Calculated properties

- Cu<sub>2</sub>Y (Imma, orthorhombic), neutral Y vacancy defect (Vac<sub>Y</sub>), 24-atom cell: DFT (LDA) (remark: doubtful: the average over energy may be far from the value at the Fermi level itself, and can even change the other way) average DOS within approximately ±0.4 eV of the Fermi level 0.606 states/eV per atom